First-principles data

Nb₅C₂N₃ (space group R3̄m, #166) by MACE-MPA-0 (machine-learned potential) → shear modulus (Hill average) 73.06 GPa, Young's modulus (Hill average) 202.8 GPa, elastic constant C11 421.5 GPa, elastic constant C12 232.0 GPa, elastic constant C13 266.7 GPa, elastic constant C33 344.5 GPa
KNaCr2Se4 (space group C2/m), spins ferromagnetic by SCAN → largest spin moment on one atom 2.905 μB